DFT results

Crystal; System; Method; Remark; Result
gallium zinc oxide (amorphous, 5 Ga per 1 Zn); "Ga atom (bonded to 4 O and 1 H; to 5 O without the defect; 1.74 Å from the defect) at interstitial H (charge -1; as H on metal; nearest metals Zn at 1.7 Å, Ga at 1.7 Å, Zn at 2.5 Å, Ga at 2.9 Å and Ga at 3.1 Å)"; HSE06 on r2SCAN geometries; "such values missed their lab check; a learned potential made the glass; usually not the lowest form at this charge"; ⁷¹Ga quadrupole coupling constant (C_Q) -25.7 MHz
amorphous multicomponent oxide with In, Ga and Zn cations in a mole ratio of 1:3:6; "Ga atom (bonded to 4 O; 3.85 Å from the defect) at an O vacancy (charge +2; the missing O was bonded to 1 Ga and 2 Zn; nearest metals Zn at 2.3 Å, Zn at 2.4 Å, Ga at 2.5 Å, Zn at 2.9 Å and Ga at 3.0 Å)"; r2SCAN; "such values missed their lab check; a learned potential made the glass"; "⁷¹Ga quadrupole coupling constant (C_Q) 28.5 MHz; EFG asymmetry parameter η 0.55"
amorphous Ga2O3; "Ga atom (bonded to 4 O; 3.96 Å from the defect) at an O vacancy (charge +2; the missing O was bonded to 3 Ga; nearest metals Ga at 1.7 Å, Ga at 2.0 Å, Ga at 2.8 Å, Ga at 3.3 Å and Ga at 3.3 Å)"; HSE06 on r2SCAN geometries; "such values missed their lab check; a learned potential made the glass; includes a lasting rearrangement of the glass; the sign means little, as η is near 1"; ⁷¹Ga quadrupole coupling constant (C_Q) 17.0 MHz
amorphous multicomponent oxide with In, Ga and Zn cations in a mole ratio of 1:4:1; Ga atom (bonded to 4 O at 1.82 to 1.85 Å) (the lower in coupling of 2 such), defect-free, quenched sample 4; HSE06 on r2SCAN geometries; "such values missed their lab check; a learned potential made the glass"; ⁷¹Ga quadrupole coupling constant (C_Q) -12.2 MHz
amorphous In-Ga-Zn oxide (In:Ga:Zn = 2:3:1); "Ga atom (bonded to 4 O; 3.28 Å from the defect) at an O vacancy (charge 0; the missing O was bonded to 1 In and 2 Ga; nearest metals Ga at 1.5 Å, In at 1.9 Å, Ga at 2.4 Å, Ga at 3.3 Å and Ga at 3.7 Å)"; LAK on r2SCAN geometries; "such values missed their lab check; a learned potential made the glass"; ⁷¹Ga quadrupole coupling constant (C_Q) 30.1 MHz
amorphous In-Ga-Zn oxide (In:Ga:Zn = 1:3:2); "Ga atom (bonded to 5 O; 3.56 Å from the defect) at interstitial H (charge +1; as a hydroxyl; nearest metals Ga at 2.3 Å, Ga at 2.4 Å, Zn at 2.5 Å, Zn at 2.9 Å and Ga at 3.1 Å)"; LAK on r2SCAN geometries; "such values missed their lab check; a learned potential made the glass; includes a lasting rearrangement of the glass"; ⁷¹Ga quadrupole coupling constant (C_Q) 10.3 MHz
amorphous multicomponent oxide with In, Ga and Zn cations in a mole ratio of 3:2:1; "Ga atom (bonded to 4 O; 3.98 Å from the defect) at interstitial H (charge -1; as H on metal; nearest metals Ga at 1.6 Å, Zn at 1.8 Å, Ga at 2.9 Å, Ga at 3.2 Å and In at 3.4 Å)"; r2SCAN; "such values missed their lab check; a learned potential made the glass; usually not the lowest form at this charge"; "⁷¹Ga quadrupole coupling constant (C_Q) 6.2 MHz; EFG asymmetry parameter η 0.72"
indium gallium oxide (amorphous, 1 In per 5 Ga); Ga atom (bonded to 6 O at 1.94 to 2.15 Å), defect-free, quenched sample 7; HSE06 on r2SCAN geometries; "such values missed their lab check; a learned potential made the glass"; ⁷¹Ga quadrupole coupling constant (C_Q) 10.9 MHz
amorphous In-Ga-Zn oxide (In:Ga:Zn = 3:1:1); Ga atom (bonded to 5 O at 1.87 to 2.09 Å), defect-free, quenched sample 7; r2SCAN; "such values missed their lab check; a learned potential made the glass"; "⁷¹Ga quadrupole coupling constant (C_Q) -26.9 MHz; EFG asymmetry parameter η 0.51"
amorphous InGaZnO4 of low density (5.24 g/cm³); "Ga atom (bonded to 4 O; 3.53 Å from the defect) at an O vacancy with one H 2.4 Å away (charge -1; as H on metal; the missing O was bonded to 1 Ga and 2 Zn; the metals nearest to the vacant site are Zn at 1.5 Å, Ga at 1.6 Å, Zn at 1.6 Å, Zn at 3.5 Å and Ga at 3.6 Å)"; LAK on r2SCAN geometries; "such values missed their lab check; a learned potential made the glass; metals trap two of the electrons, and in HSE06 such forms are almost never as stable as charge +1"; ⁷¹Ga quadrupole coupling constant (C_Q) 15.0 MHz
gallium zinc oxide (amorphous, 1 Ga per 1 Zn); "Ga atom (bonded to 4 O; 2.53 Å from the defect) at interstitial H (charge +1; as a hydroxyl; nearest metals Ga at 2.4 Å, Ga at 2.5 Å, Ga at 2.6 Å, Zn at 2.9 Å and Zn at 3.1 Å)"; HSE06 on r2SCAN geometries; "such values missed their lab check; a learned potential made the glass; includes a lasting rearrangement of the glass"; ⁷¹Ga quadrupole coupling constant (C_Q) -21.9 MHz
amorphous multicomponent oxide with In, Ga and Zn cations in a mole ratio of 3:1:2; "Ga atom (neighbours O at 1.83, 1.87, 2.00 and 2.11 Å; H at 1.71 Å; nearest metal In at 2.87 Å; 1.71 Å from the defect) at an O vacancy holding one H (charge +1; as H on metal; the missing O was bonded to 3 In and 1 Ga; nearest metals Ga at 1.9 Å, In at 2.2 Å, In at 2.3 Å, In at 2.7 Å and Zn at 3.0 Å)"; LAK on r2SCAN geometries; "such values missed their lab check; a learned potential made the glass"; "⁷¹Ga quadrupole coupling constant (C_Q) -21.1 MHz; EFG asymmetry parameter η 0.62"